Computed values

With PW6B95-D3(BJ)//ωB97X-D3(BJ), we obtain for the gas-phase ligand exchange Rh(acac)(cod) + SiH$_{2}$I$_{2}$ → Rh(cod)I + SiH$_{2}$IOC(CH$_{3}$)(CHC(CH$_{3}$)(O)) (acac: acetylacetonate, cod: 1,5-cyclooctadiene) (remark: not checked against measurements) a heat of reaction ΔH at 298 K of 17.6 kJ mol⁻¹. Calculations on Zn(C$_{2}$H$_{5}$)$_{2}$ + H$_{2}$O$_{2}$ → Zn(C$_{2}$H$_{5}$)(OOH) + C$_{2}$H$_{6}$ (gas-phase protonolysis) with r2SCAN-D4//ωB97X-D3(BJ) yield a heat of reaction ΔH at 298 K of -87.5 kJ mol⁻¹. With PW6B95-D3(BJ)//ωB97X-D3(BJ), we obtain for YCl$_{3}$ + SiH$_{2}$Cl$_{2}$ → YHCl$_{2}$ + SiHCl$_{3}$ (gas-phase ligand exchange) (remark: not checked against measurements) a heat of reaction ΔH at 298 K of 139.7 kJ mol⁻¹. Calculations on SiBr$_{3}$Cl + HCl → SiBr$_{2}$Cl$_{2}$ + HBr (gas-phase protonolysis) with PW6B95-D3(BJ)//ωB97X-D3(BJ) yield a heat of reaction ΔH at 298 K of -5.4 kJ mol⁻¹. With ωB97M-V//ωB97X-D3(BJ), we obtain for TiH(CH$_{3}$)Cl$_{2}$ + SiH$_{4}$ → TiH$_{2}$(CH$_{3}$)Cl + SiH$_{3}$Cl (gas-phase ligand exchange) (remark: not checked against measurements) a heat of reaction ΔH at 298 K of 113.7 kJ mol⁻¹, a ΔG$_{rxn}$ (100 °C, 1 bar) of 106.9 kJ mol⁻¹, a ΔG$_{rxn}$ (200 °C, 1 bar) of 104.9 kJ mol⁻¹, a ΔG$_{rxn}$ (300 °C, 1 bar) of 102.9 kJ mol⁻¹ and a ΔG$_{rxn}$ (400 °C, 1 bar) of 100.8 kJ mol⁻¹. Calculations on the reaction of W(OH)3F3 with H2O to form W(OH)4F2 and HF in the gas phase with r2SCAN-D4//ωB97X-D3(BJ) (remark: the same calculation in ωB97M-V missed its lab check on transition metals' reaction enthalpies) yield a heat of reaction ΔH at 298 K of 35.5 kJ mol⁻¹. Calculations on the oxidative addition of Cl$_{2}$ at the Rh centre of Rh(Me-amd)(CO)$_{2}$ in the gas phase to yield Rh(Me-amd)Cl$_{2}$(CO)$_{2}$ (Me-amd: N,N'-dimethylacetamidinate) with r2SCAN-D4//ωB97X-D3(BJ) (remark: the same calculation in ωB97M-V missed its lab check on transition metals' reaction enthalpies; a species has a lower, rearranged form; the path may end in a higher isomer of the product) yield a heat of reaction ΔH at 298 K of -221.9 kJ mol⁻¹. With ωB97M-V//ωB97X-D3(BJ), we obtain for the gas-phase protolysis Al(C2H5)2(NH2) + NH3 → Al(C2H5)(NH2)2 + C2H6 a heat of reaction ΔH at 298 K of -98.0 kJ mol⁻¹, a ΔG$_{rxn}$ (100 °C, 1 bar) of -102.2 kJ mol⁻¹, a ΔG$_{rxn}$ (200 °C, 1 bar) of -103.9 kJ mol⁻¹, a ΔG$_{rxn}$ (300 °C, 1 bar) of -105.6 kJ mol⁻¹ and a ΔG$_{rxn}$ (400 °C, 1 bar) of -107.4 kJ mol⁻¹. Calculations on the gas-phase ligand exchange ReF6 + AlCl3 → ReClF5 + AlCl2F with r2SCAN-D4//ωB97X-D3(BJ) (remark: not checked against measurements; strong spin-orbit coupling is left out) yield a heat of reaction ΔH at 298 K of -16.8 kJ mol⁻¹. Calculations on MoBr4 + (CH3)2NNH2 → Mo(CH3N(CH3)NH)Br3 + HBr (protonolysis, gas phase) with PW6B95-D3(BJ)//ωB97X-D3(BJ) (remark: the same calculation in ωB97M-V missed its lab check on transition metals' reaction enthalpies) yield a heat of reaction ΔH at 298 K of -12.0 kJ mol⁻¹. Calculations on W(CH$_{3}$)$_{6}$ + HI → W(CH$_{3}$)$_{5}$I + CH$_{4}$ (gas-phase protonolysis) with PW6B95-D3(BJ)//ωB97X-D3(BJ) (remark: the same calculation in ωB97M-V missed its lab check on transition metals' reaction enthalpies) yield a heat of reaction ΔH at 298 K of -150.9 kJ mol⁻¹. Calculations on ScCl$_{3}$ + SiF$_{4}$ → ScCl$_{2}$F + SiClF$_{3}$ (gas-phase ligand exchange) with CCSD(T)//ωB97X-D3(BJ) (remark: not checked against measurements) yield a heat of reaction ΔH at 298 K of 45.5 kJ mol⁻¹. With ωB97M-V//ωB97X-D3(BJ), we obtain for the gas-phase ligand exchange TaH3Cp2 + SiH3N(CH3)2 → TaH2(N(CH3)2)Cp2 + SiH4 (remark: not checked against measurements) a heat of reaction ΔH at 298 K of 64.3 kJ mol⁻¹, a ΔG$_{rxn}$ (100 °C, 1 bar) of 76.2 kJ mol⁻¹, a ΔG$_{rxn}$ (200 °C, 1 bar) of 79.4 kJ mol⁻¹, a ΔG$_{rxn}$ (300 °C, 1 bar) of 82.7 kJ mol⁻¹ and a ΔG$_{rxn}$ (400 °C, 1 bar) of 85.9 kJ mol⁻¹. With PBE0-D3(BJ)//ωB97X-D3(BJ), we obtain for HfF$_{4}$ + PH$_{3}$ → Hf(PH$_{2}$)F$_{3}$ + HF (gas-phase protonolysis) (remark: the same calculation in ωB97M-V missed its lab check on transition metals' reaction enthalpies) a heat of reaction ΔH at 298 K of 155.0 kJ mol⁻¹. With PBE0-D3(BJ)//ωB97X-D3(BJ), we obtain for the gas-phase reaction Mo(CO)5 + B(OH)(OSiH3)2 → MoH(OB(OSiH3)2)(CO)5 (second reactant: a molecular model of boron's hydroxyl; surface modeled: silica) (remark: not checked against measurements; the path may end in a higher isomer of the product) a heat of reaction ΔH at 298 K of 4.1 kJ mol⁻¹. With r2SCAN-D4//ωB97X-D3(BJ), we obtain for the gas-phase oxidative addition Ir(C2H4)Cp + N2H4 → Ir(C2H4)(NH2)2Cp (remark: the same calculation in ωB97M-V missed its lab check on transition metals' reaction enthalpies) a heat of reaction ΔH at 298 K of -183.5 kJ mol⁻¹.